bare TiC(100) slab, recoil ejection of C from the surface, outermost surface C, 5-fold coordinated to Ti, one run after a 9.722 eV kick straight out along the normal, lateral cell area 0.75 nm², 0 K
functional: r2SCAN molecular dynamics
potential energy change at 49.72 fs: 8.28 eV
potential energy change at 64.64 fs: 8.81 eV

Pt(111) without adsorbates, one impact of a neutral 6.8 eV Xe atom, impact at 45° to the surface normal on a slab at 0 K, incoming line at perpendicular distances of 1.69 and 0.41 Å from two uppermost Pt atoms, depth positive below the highest host atom and negative above
functional: r2SCAN molecular dynamics
remark: one trajectory, not a mean
potential energy change at 379 fs: 0.90 eV

W(100) without adsorbates, one impact of a neutral 25 eV He atom, incident at 90° to the surface plane, undeflected path 0.70 and 1.57 Å from W atoms at the top and 1.5 Å below it, respectively, target temperature 0 K, depth increasing inward from the highest host atom
functional: r2SCAN molecular dynamics
remark: one trajectory, not a mean
potential energy change at 10.8 fs: 4.02 eV
potential energy change at 12.8 fs: 2.87 eV
potential energy change at 18.9 fs: 2.75 eV
potential energy change at 25 fs: 3.11 eV
potential energy change at 31.4 fs: 0.53 eV
potential energy change at 37.2 fs: 0.42 eV

(100) face of Si₀.₅Ge₀.₅, 2×1 reconstructed and covered with one hydrogen per dimer atom, after gaining 0.8 HCl units per square nanometer, recoil ejection of SiH2 from the surface, 1.22 nm² cell, 0 K, one simulation of a 6.202 eV kick along the outward normal to the whole SiH₂ unit, which is anchored by 2 Si-Si bonds and whose Si sits 1.84 Å below the top atom
functional: r2SCAN molecular dynamics
potential energy change at 8.61 fs: 0.88 eV
potential energy change at 18.56 fs: 2.51 eV
potential energy change at 29.89 fs: 3.87 eV
potential energy change at 48.21 fs: 5.05 eV
potential energy change at 79.01 fs: 5.36 eV
potential energy change at 114.21 fs: 5.44 eV